| Compound | Case | Functional | Remark | Result |
|---|---|---|---|---|
| clean Cu(100) | ordered monolayer of the phosphonic acid C6H6F9O3P (R-PO(OH)2 → RPO3H* + ½ H2, R = 1H,1H,2H,2H-perfluorohexyl), molecules packed at 2.25 per nm², 1 to a cell | r2SCAN+rVV10 on rev-vdW-DF2 geometries | this kind of calculation missed its lab check; such changes were mostly too negative | change in work function on coating -0.77 eV |
| bare (010) facet of the β polymorph of Ga2O3 | ordered monolayer of the alcohol C18H38O (R-OH → RO* + H*, R = octadecyl, H* on a surface anion), molecules packed at 2.91 per nm², 2 to a cell | rev-vdW-DF2 | this kind of calculation missed its lab check; such changes were mostly too negative | change in work function on coating (the step in the vacuum level, with no band bending) -1.41 eV |
| bare rutile SnO2(110) | ordered monolayer of the thiol C11H22S (R-SH → RS* + H*, R = undec-10-enyl, H* on a surface anion), 2.33 molecules per nm², 1 per cell | BEEF-vdW on rev-vdW-DF2 geometries | this kind of calculation missed its lab check; sensitive to the slab's thickness; such changes were mostly too negative | change in work function on coating (the step in the vacuum level, with no band bending) -0.85 eV |
| clean Ti(0001) | ordered monolayer of the carboxylic acid C5H10O2 (R-COOH → RCOO* + ½ H2, R = butyl), molecules packed at 4.49 per nm², 1 to a cell | rev-vdW-DF2 | this kind of calculation missed its lab check; r2SCAN+rVV10's magnetism here may be an artefact; such changes were mostly too negative; a carboxylate has bent over, and binds through its carbon too; without spin, though the layer may be magnetic | change in work function on coating -1.45 eV |
| clean Ni(111) | ordered monolayer of the carboxylic acid C12H24O3 (R-COOH → RCOO* + ½ H2, R = 11-hydroxyundecyl), molecules packed at 5.5 per nm², 2 to a cell | r2SCAN+rVV10 on rev-vdW-DF2 geometries | this kind of calculation missed its lab check; such changes were mostly too negative | change in work function on coating -1.56 eV |
| bare Ag(111) | ordered monolayer of the carboxylic acid C12H25NO2 (R-COOH → RCOO* + ½ H2, R = 11-aminoundecyl), 4.63 molecules per nm², 1 per cell | optB88-vdW on rev-vdW-DF2 geometries | this kind of calculation missed its lab check; such changes were mostly too negative; noisy by about 0.05 eV | change in work function on coating -0.45 eV |
| Si(100)-(2×1):H with one H per dimer Si | ordered monolayer of the alkene C9H10 (Si-H* + R-CH=CH2 → Si-CH2CH2R*, R = benzyl), molecules packed at 3.38 per nm², 2 to a cell | optB88-vdW on rev-vdW-DF2 geometries | this kind of calculation missed its lab check; such changes were mostly too negative | change in work function on coating (the step in the vacuum level, with no band bending) -0.55 eV |
| clean Pt(111) | ordered monolayer of the thiol C10H5F17S (R-SH → RS* + ½ H2, R = 1H,1H,2H,2H-perfluorodecyl), molecules packed at 2.5 per nm², 1 to a cell | optB88-vdW on rev-vdW-DF2 geometries | this kind of calculation missed its lab check; such changes were mostly too negative; noisy by about 0.05 eV | change in work function on coating -0.72 eV |